Simulation summary

compound & space group & case & functional & cleaving energy [J m-2] \\
\hline
trigonal CdGeI6 & P312 & 2D form, 4 layers & PBE+D3(BJ) & 0.22 \\
monoclinic SnSSe & C2/m & 2D form, 1 layer & PBE+D3(BJ) & 0.33 \\
WMoSe4 & C2/m & sheet, 3 layers & DFT-LDA & 0.30 \\
monoclinic SnTiHf2S8 & P2/m & 2D form, 1 layer & PBE+D3(BJ) & 0.39 \\
InGaS2 & R3m & sheet, 4 layers & PBE+D3(BJ) & 0.32 \\
rhombohedral Bi2Te3 & - & 2D form, 1 layer & PBE+D3(BJ) & 0.46 \\
rhombohedral Sb2Se3 & R-3m & 2D form, 1 layer & MACE-MPA-0+D3(BJ) (machine-learned potential) & 0.36 \\
rhombohedral GeBiSbTe4 & R3m & 2D form, 2 layers & r2SCAN+rVV10 & 0.38 \\